First-principles data

Crystal & System & Functional & Remark & Energy of the heaped or upright form less the flat-lying form [eV] \\
\hline
Rh_4 on single-layer WS2 & unreacted adsorbed state & rev-vdW-DF2 & the same calculation in r2SCAN+rVV10 missed its lab check & -0.50 \\
Al_4/CH3–Si(111) (one CH3 on each top-layer Si atom) & unreacted adsorbed state & HSE06+D3(BJ)//r2SCAN+rVV10 & the same calculation in r2SCAN+rVV10 missed its lab check & 0.04 \\
a 4-atom Fe cluster on W(110) & unreacted with the surface & r2SCAN+rVV10 & this method missed its lab check & 1.86 \\
rhenium cluster (n = 6) on a bare alpha-phase Al2O3(0001) substrate & unreacted adsorbed state & PBEsol & the same calculation in r2SCAN+rVV10 missed its lab check; the flat form isn't level & 0.40 \\
Fe_2 on single-layer WSe2 & unreacted adsorbed state & PBEsol & the same calculation in r2SCAN+rVV10 missed its lab check; rests on an intact structure that is metastable against reacting with the surface; the flat form isn't level & 0.06 \\
Ag4/Al(111) & unreacted adsorbed state & RPBE & the same calculation in r2SCAN+rVV10 missed its lab check & 0.38 \\
a 5-atom Ru cluster on a free monolayer of MoS2, with one top S in 16 missing & unreacted with the surface & r2SCAN+rVV10 & this method missed its lab check & -1.31 \\
6-atom Co cluster on TiN(111) terminated by a complete O layer at the positions of the next N layer & unreacted adsorbed state & RPBE & the same calculation in r2SCAN+rVV10 missed its lab check; an idealized termination & -0.70 \\
4-atom Au cluster on Ru(0001), with a full layer of H in fcc hollows & unreacted adsorbed state & PBEsol & the same calculation in r2SCAN+rVV10 missed its lab check & -0.41 \\
Mo_5 on single-layer MoTe2 & unreacted adsorbed state & PBEsol & the same calculation in r2SCAN+rVV10 missed its lab check; the flat form isn't level & -1.49 \\
adsorbed Ru cluster of 3 atoms on alpha-cristobalite SiO2 (101) having 4.9 Si-CH3 terminations per nm² & unreacted adsorbed state & r2SCAN+rVV10 & this method missed its lab check; rests on an intact structure that is metastable against reacting with the surface; the flat form isn't level & -1.39 \\
Ir_4 cluster on the clean RuAl(110) surface & unreacted adsorbed state & PBEsol & the same calculation in r2SCAN+rVV10 missed its lab check; a larger cell may hold a lower, longer shape & 1.36 \\
Bi_2 on clean Ta-terminated θ-TaN(0001) & unreacted adsorbed state & PBEsol & the same calculation in r2SCAN+rVV10 missed its lab check & 4.16 \\
Ni_6 on single-layer MoSe2 & unreacted adsorbed state & rev-vdW-DF2 & the same calculation in r2SCAN+rVV10 missed its lab check; the flat form isn't level & -0.61 \\
iridium cluster (n = 3) on a bare monoclinic-phase HfO2(-111) substrate & unreacted adsorbed state & r2SCAN+rVV10 & this method missed its lab check; rests on an intact structure that is metastable against reacting with the surface & -0.69 \\
Au_3 cluster on the clean AlN(10-10) surface & unreacted adsorbed state & r2SCAN+rVV10 & this method missed its lab check & 0.64 \\
a 6-atom Ru cluster on bare ZrN(100) & unreacted with the surface & r2SCAN+rVV10 & this method missed its lab check; the flat form isn't level & -1.01 \\
5-atom Mo cluster on bare β-Si3N4(0001) & unreacted adsorbed state & rev-vdW-DF2 & the same calculation in r2SCAN+rVV10 missed its lab check; an atom lies within the surface; the surface is metastable, as it has a lower form; the flat form isn't level & -0.52 \\
Ru6/Rh(111) & unreacted adsorbed state & r2SCAN+rVV10 & this method missed its lab check; the slab's magnetism may be an artefact; its magnetic state differs between methods & 0.66 \\
a 5-atom Sn cluster on bare β-Mo2N(001) & unreacted with the surface & PBEsol & the same calculation in r2SCAN+rVV10 missed its lab check & 0.92 \\
supported Ir cluster (6 atoms) on clean TiO2(110) in the rutile structure & unreacted adsorbed state & PBEsol & the same calculation in r2SCAN+rVV10 missed its lab check; depends on the slab's thickness & -0.61 \\
Au5/Ta(110) & unreacted adsorbed state & RPBE & the same calculation in r2SCAN+rVV10 missed its lab check & 1.37 \\
Au_6 cluster on the clean MgO(100) surface & unreacted adsorbed state & PBEsol & the same calculation in r2SCAN+rVV10 missed its lab check; a larger cell may hold a lower, longer shape; the flat form isn't level & -0.44 \\
Ir3/Cu(111) & unreacted adsorbed state & PBEsol & the same calculation in r2SCAN+rVV10 missed its lab check & 1.70 \\